HfTiCSi [Pmc21, orthorhombic], (010) surface, 9.6 Å slab | DFT-PBE | mean distance to the nearest neighbour: 2.245 Å | distance between the film's outermost nuclei: 8.398 Å | shortest distance between two atoms: 2.098 Å
Pd2Au [Cmcm, orthorhombic], (001) surface, 7.9 Å slab | DFT-PBEsol | mean distance to the nearest neighbour: 2.739 Å | distance between the film's outermost nuclei: 6.000 Å | shortest distance between two atoms: 2.721 Å
theta-Al2O3 [C2/m, monoclinic], (001) surface, 5.5 Å slab | DFT-PBE | mean distance to the nearest neighbour: 1.769 Å | distance between the film's outermost nuclei: 4.301 Å | shortest distance between two atoms: 1.733 Å
NbPt2 [Immm, orthorhombic], (001) surface, 12.7 Å slab | DFT-PBEsol | mean distance to the nearest neighbour: 2.771 Å | distance between the film's outermost nuclei: 11.12 Å | shortest distance between two atoms: 2.764 Å